Simulation summary

PBEsol predicts that cubic perovskite O₃PbTi (Pm-3m starting model) has an energy relative to the P4mm structure of 16.01 meV/atom.